According to HSE06, as a correction to r2SCAN, the (0001) surface of LaHfSbO6 (P312) (atoms: as cut, against: SiC) has an ionization energy I from DFT-HSE06 of 3.30 eV and an E_vac − EC (HSE06) of -1.96 eV.